{"formula": "Ga2AsSb", "sg": "P3m1, No. 156", "xc": "PBE+D3", "volume [Å3/atom]": 26.2}
{"formula": "Co2PtPd", "sg": "Pmmm, No. 47", "case": "(001) plane strained biaxially by -1.5%", "xc": "DFT-LDA", "net magnetization [μB/atom]": 1.06}